DFT results

compound, case, functional, remark, result
bare (-111) surface of monoclinic HfO2, "band of the rock of CH3 bonded to N (the higher in wavenumber of 2 such; one mode per cell) at the reacting site after the step SiMe3(NMe2) → SiMe3* + NMe2*, slab model with a cell area of 1.3 nm²", PBEsol, not checked against measurements; the product may have lower forms, out-of-plane IR intensity per cell 5.0 km/mol
otherwise hydrogen-passivated Si0.75Ge0.25(001)-2×1 surface, "band of the Si-Si stretch of SiH3 bonded to Si (mixed with the motion of the slab's own bonds; 2 modes per cell) at the reacting site after the step Si2H6(g) → SiH3* + SiH3* (at the two atoms of one dimer (bare Si and bare Si)), slab model with a cell area of 2.4 nm²", PBEsol, "not checked against measurements; the product may have lower forms; rough, from few k-points", in-plane infrared intensity I_x + I_y per cell 3.5 km/mol
(101) surface of α-cristobalite SiO2 with 4.9 Q³ silanols/nm², "band of the antisymmetric N-C stretch of CH3 bonded to N (mixed with the rock of CH3 bonded to C; 2 modes per cell) at the reacting site after the step O-H* + Mo(NtBu)2(NMe2)2 → O-Mo(NtBu)2(NMe2)* + HNMe2, slab model with a cell area of 1.6 nm²", r2SCAN+rVV10, not checked against measurements; the product may have lower forms, out-of-plane IR intensity per cell 1.2 km/mol
amorphous InGaZnO4 surface model (OH coverage = 6.9 nm⁻²), "band of the bend of OH bonded to Ga and In (the 5th highest in wavenumber of 5 such; one mode per cell) at the reacting site after the step O-SiH2(NEt2)* + H2O → O-SiH2(OH)* + HNEt2 (earlier: SiH2(NEt2)2 binds at O-H and loses NEt2 as HNEt2), slab model with a cell area of 1.2 nm²", PBEsol, "not checked against measurements; one small patch, and a learned potential made the glass; the product may have lower forms; rough, from few k-points", in-plane infrared intensity I_x + I_y per cell 20 km/mol